DFT results

- KCu2NiF7 (C2/c): PBE+U lattice constant a 12.81 Å, lattice constant b 7.696 Å, lattice constant c 6.988 Å, β of the conventional cell 120.4 °
- GeSb₂Te₄ (GST-124), ultrathin sheet, strained +3% along both in-plane axes: r2SCAN energy relative to the unstrained cell 13.81 meV/atom, mean in-plane stress, positive in tension 3.152 N/m